| Formula | Symmetry | System | Method | Remark | Isotropic ³¹P hyperfine coupling a [MHz] | Axial ³¹P hyperfine coupling b (A∥ = a + 2b) [MHz] |
|---|---|---|---|---|---|---|
| cubic GaP | - | (H_i–V_Ga) defect complex, charge -1, spin 1/2, about Cs symmetry, nucleus: P with 4 Ga at 2.36 to 2.38 Å, 3.82 Å from the atom with the most spin, mean of 2 alike | PBEsol on HSE06 geometries | the isotropic part lacks core polarization; in a test radical the isotropic part was over 25% off the all-electron value | 34.9 | 17.0 |
| zinc-blende InP | F-43m | (Si_In–O_P) defect complex, charge +1, spin 1/2, about Cs symmetry, nucleus: P with 4 In at 2.54 to 2.57 Å, 2.54 Å from the atom with the most spin, mean of 2 alike | r2SCAN on HSE06 geometries | this charge is never the stable one; the isotropic part lacks core polarization | 78.5 | 16.2 |